compound; symmetry; system; method; remark; result
MgBe2(PO4)2; P-3c1; (01-12) slab; DFT (r2SCAN); -; surface formation energy 0.55 J m-2
Zr12Ge5C8; P-62m; -; DFT (r2SCAN); -; cell volume per atom 15.7 Å³ per atom
In3N; Imm2; -; DFT (r2SCAN); -; "calculated density 6.91 g cm⁻³; energy of cohesion 2.85 eV/atom; electronic density of states at the Fermi level N(EF) 0.323 per eV per atom"
Th2Ni2Bi; P4/mbm; -; DFT (r2SCAN); -; "shear modulus 32 GPa; Young's modulus E 87 GPa"
Rh5Bi8; C2/m; -; r²SCAN+rVV10; -; compression modulus 72 GPa
RaBaCuScO3Te; P4mm; -; hybrid DFT (HSE06); -; "theoretical direct band gap 2.09 eV; theoretical SOC-corrected band gap 1.74 eV"
Hf; Cm; -; DFT (r2SCAN); -; ΔEf 0.13 eV/atom
TiNi3-type ThPd3; -; species: H2O O2; DFT (r2SCAN); -; "−ΔE_rxn for H2O uptake 2.28 eV per molecule; gravimetric H2O uptake in the first step 1.6 %; −ΔE_rxn for O2 uptake 9.55 eV per molecule; gravimetric O2 uptake in the first step 1.5 %"
TlBa6TiRu4O18; P-3m1; -; r²SCAN+rVV10; the magnetic order is undecided; "largest site-resolved magnetic moment 1.28 μ_B; saturation magnetization 0.00 T; Fermi-level spin polarization magnitude 0.00 %; FM stabilisation energy against the most favourable competing order -34 meV per magnetic atom"
Rh7Sn; Fm-3m; -; DFT (r2SCAN); -; "shear modulus 128 GPa; Young's modulus E 327 GPa"
BaZn3Al2; Cmcm; -; DFT (r2SCAN); -; cell volume per atom 20.4 Å³ per atom
RbCu6O8; Pmmm; -; DFT (r2SCAN); the magnetic order is undecided; net spin moment 0.05 μ_B/atom
LiAsTeO6; P321; -; r²SCAN+rVV10; -; ΔEf -1.41 eV/atom
Ni3Be2; I4/mmm; -; DFT (r2SCAN); -; compression modulus 205 GPa
Mg8MoSn7Sb15Te; P1; -; r²SCAN+rVV10; -; ΔEf -0.13 eV/atom
AgInI2; I4/mcm; -; r²SCAN+rVV10; -; "calculated density 6.09 g cm⁻³; E_hull (compound itself excluded from the hull) 52 meV per atom; energy of cohesion 2.57 eV/atom"
HoRu2B2; Fddd; -; DFT (r2SCAN); -; cell volume per atom 14.1 Å³ per atom
Ni7Ge3; C2/c; -; DFT (r2SCAN); -; compression modulus 180 GPa
YNiP2; I-4m2; (112) surface, no spin; DFT (r2SCAN); -; E_vac − EF 3.98 eV
Ac2SbTe; P4/mmm; -; r²SCAN+rVV10; -; ΔEf -1.68 eV/atom
LiLa2CuO2Se2; P4/nmm; -; DFT (r2SCAN); -; "shear modulus 35 GPa; Young's modulus E 91 GPa"
Cr4Nb9S16; C2; -; DFT (r2SCAN); -; compression modulus 100 GPa
CrMn5RhIr5Pd; I4mm; -; DFT (r2SCAN); -; "shear modulus 129 GPa; Young's modulus E 319 GPa"
Ba4Zn2O; P4/nmm; -; DFT (r2SCAN); -; cell volume per atom 33.0 Å³ per atom